DFT results

According to dielectric-dependent r2SCAN hybrid on r2SCAN geometries, C on Ga's site at the Ga core of the 30° Shockley partial in GaAs in F-43m (Burgers vector 1/6⟨112⟩, line along ⟨110⟩, glide plane (111), core structure: glide set, with its core atoms paired along the line, one defect per 16.0 Å of line) (remark: the same calculation in r2SCAN missed its lab check in Si; includes the potential of a charged line, which depends on the cell) has a defect–dislocation binding energy for q = +1, positive for attraction of 1.37 eV.
At the RPBE on PBEsol geometries level, Cu solute substituting for W at the screw dislocation with Burgers vector 1/2⟨111⟩ in W in Im-3m, No. 229 (b = 1/2⟨111⟩, line direction ⟨111⟩, defect spacing of 8.2 Å along the line) (remark: the same calculation in r2SCAN missed its lab check) shows a dislocation binding energy Eb (Eb > 0 means attraction) of 0.85 eV.
At the r²SCAN level, substitutional Rh on the Si site at the interstitial-type Frank partial dislocation in Si in Fd-3m, No. 227 (Burgers vector 1/3⟨111⟩, line along ⟨110⟩, fault plane (111), core structure: 5/7 ring, with every atom fourfold, one defect per 15.4 Å of line) (remark: this method missed its lab check) shows a binding energy to the dislocation (positive = attractive) at a Fermi level 0.16 eV above the VBM of 1.07 eV and a binding energy to the dislocation (positive = attractive) at a Fermi level 0.42 eV above the VBM of 1.28 eV.
According to HSE06 on r2SCAN geometries, H interstitial at the a+c mixed threading dislocation core in GaN in P6_3mc, No. 186 (1/3⟨11-23⟩(1-100) slip system, dislocation line along [0001], lowest-energy core configuration found, 1 defect per 10.4 Å of dislocation length) (remark: the same calculation in r2SCAN missed its lab check in Si; may not be converged with the cell's size; the clean core glided as it trapped holes) has a binding energy to the dislocation (positive = attractive) at a Fermi level 1 eV above the VBM of 2.39 eV and a binding energy to the dislocation (positive = attractive) at a Fermi level 2.79 eV above the VBM of 3.56 eV.
According to r2SCAN on PBEsol geometries, Ta solute substituting for Nb at the screw dislocation with Burgers vector 1/2⟨111⟩ in Nb in Im-3m, No. 229 (b = 1/2⟨111⟩, line direction ⟨111⟩, defect spacing of 8.5 Å along the line) (remark: this method missed its lab check in other metals; only the best place tried, as it's hardly bound or is repelled) has a dislocation binding energy Eb (Eb > 0 means attraction) of -0.01 eV.
According to dielectric-dependent r2SCAN hybrid on r2SCAN geometries, Pt on Ge's site at the perfect screw dislocation in Ge in Fd-3m (Burgers vector 1/2⟨110⟩, line along ⟨110⟩, core structure: glide set, reconstructed with a double period, one defect per 16.1 Å of line) (remark: the same calculation in r2SCAN missed its lab check in Si; an electronic state is unsure) has a defect–dislocation binding energy for q = 0, positive for attraction of 1.29 eV.
According to RPBE on PBEsol geometries, Cr on Ir's site at the 1/2⟨110⟩ edge dislocation in Ir in Fm-3m (Burgers vector 1/2⟨110⟩, line along ⟨112⟩, glide plane (111), one defect per 9.4 Å of line) (remark: the same calculation in r2SCAN missed its lab check in other metals) has a dislocation binding energy Eb (Eb > 0 means attraction) of 0.24 eV.
At the r2SCAN on RPBE geometries level, Nb on Co's site at the basal ⟨a⟩ edge dislocation in Co in P63/mmc (Burgers vector 1/3⟨11-20⟩, line along ⟨1-100⟩, glide plane (0001), one defect per 8.7 Å of line) (remark: this method missed its lab check in other metals; this method wrongly puts fcc cobalt below hcp) shows a dislocation binding energy Eb (Eb > 0 means attraction) of 0.36 eV.
At the r2SCAN on PBEsol geometries level, Ge_Mo at the 71° mixed 1/2⟨111⟩ dislocation in Mo in Im-3m, No. 229 (b = 1/2⟨111⟩, line direction ⟨111⟩, slip plane (110), defect spacing of 8.1 Å along the line) (remark: this method missed its lab check in other metals) shows a dislocation binding energy Eb (Eb > 0 means attraction) of 0.92 eV.
According to r2SCAN on PBEsol geometries, Al solute substituting for Rh at the 60° dislocation with Burgers vector 1/2⟨110⟩ in Rh in Fm-3m, No. 225 (b = 1/2⟨110⟩, line direction ⟨110⟩, slip plane (111), defect spacing of 8.0 Å along the line) (remark: this method missed its lab check in other metals) has a dislocation binding energy Eb (Eb > 0 means attraction) of 0.20 eV.
According to RPBE on PBEsol geometries, In substituting for Ru at the basal ⟨a⟩ edge dislocation in Ru in P6_3/mmc, No. 194 (dislocation with 1/3⟨11-20⟩ Burgers vector on the (0001) slip plane, line parallel to ⟨1-100⟩, supercell length 9.3 Å per defect along the line) (remark: the same calculation in r2SCAN missed its lab check in other metals) has a dislocation binding energy Eb (Eb > 0 means attraction) of 1.98 eV.
At the r2SCAN on PBEsol geometries level, Bi solute substituting for Ta at the screw dislocation with Burgers vector 1/2⟨111⟩ in Ta in Im-3m, No. 229 (b = 1/2⟨111⟩, line direction ⟨111⟩, defect spacing of 8.5 Å along the line) (remark: this method missed its lab check) shows a dislocation binding energy Eb (Eb > 0 means attraction) of 0.10 eV.
According to HSE06 on r2SCAN geometries, Ni interstitial at the C-core 90° basal Shockley partial dislocation in SiC in P6_3mc, No. 186 (4H polytype, Burgers vector 1/3⟨1-100⟩, line along ⟨11-20⟩, glide plane (0001), core structure: glide set, with the double-period reconstruction, one defect per 12.3 Å of line) (remark: the same calculation in r2SCAN missed its lab check in Si) has a binding energy to the dislocation (positive = attractive) at a Fermi level 0.49 eV above the VBM of 2.65 eV and a binding energy to the dislocation (positive = attractive) at a Fermi level 2.91 eV above the VBM of 3.15 eV.
According to dielectric-dependent r2SCAN hybrid on r2SCAN geometries, B on C's site at the 90° Shockley partial in C in Fd-3m (Burgers vector 1/6⟨112⟩, line along ⟨110⟩, glide plane (111), core structure: glide set, with the double-period reconstruction, one defect per 10.1 Å of line) (remark: the same calculation in r2SCAN missed its lab check in Si) has a defect–dislocation binding energy for q = -1, positive for attraction of 0.93 eV.
According to r2SCAN on PBEsol geometries, H on an interstitial site at the 90° (edge) 1/2⟨110⟩ dislocation in Al in Fm-3m, No. 225 (b = 1/2⟨110⟩, line direction ⟨112⟩, slip plane (111), defect spacing of 9.8 Å along the line) (remark: this method missed its lab check; may be wrong, to judge by measurements) has a dislocation binding energy Eb (Eb > 0 means attraction) of 0.18 eV.
At the r²SCAN level, substitutional Ga on the Al site at a mixed-type threading dislocation with b = a + c in AlN in P6_3mc, No. 186 (1/3⟨11-23⟩(1-100) slip system, dislocation line along [0001], lowest-energy core configuration found, 1 defect per 10.0 Å of dislocation length) (remark: this method missed its lab check in Si; may not be converged with the cell's size) shows a binding energy to the dislocation (positive = attractive) at a Fermi level 0.9 eV above the VBM of 0.30 eV and a binding energy to the dislocation (positive = attractive) at a Fermi level 3.58 eV above the VBM of 1.75 eV.
According to RPBE on PBEsol geometries, F on an interstitial site at the 90° (edge) 1/2⟨110⟩ dislocation in Cu in Fm-3m, No. 225 (b = 1/2⟨110⟩, line direction ⟨112⟩, slip plane (111), defect spacing of 8.7 Å along the line) (remark: the same calculation in r2SCAN missed its lab check) has a dislocation binding energy Eb (Eb > 0 means attraction) of 0.98 eV.
According to r²SCAN, Ga-site Sn at the Ga core of the 90° Lomer dislocation in GaP in F-43m, No. 216 (Burgers vector 1/2⟨110⟩, line along ⟨110⟩, glide plane (001), core structure: 5/7 ring, one defect per 15.4 Å of line) (remark: this method missed its lab check in Si; includes the potential of a charged line, which depends on the cell; the crystal between the cell's cores is strongly sheared) has a defect–dislocation binding energy for q = +1, positive for attraction of 0.93 eV.
At the HSE06 on r2SCAN geometries level, substitutional Si on the In site at the In-core 30° Shockley partial in InP in F-43m, No. 216 (Burgers vector 1/6⟨112⟩, line along ⟨110⟩, glide plane (111), core structure: glide set, with its core atoms paired along the line, one defect per 16.7 Å of line) (remark: the same calculation in r2SCAN missed its lab check in Si; includes the potential of a charged line, which depends on the cell) shows a binding energy to the dislocation (positive = attractive) at a Fermi level 0.83 eV above the VBM of 0.74 eV and a binding energy to the dislocation (positive = attractive) at a Fermi level 1.33 eV above the VBM of 0.74 eV.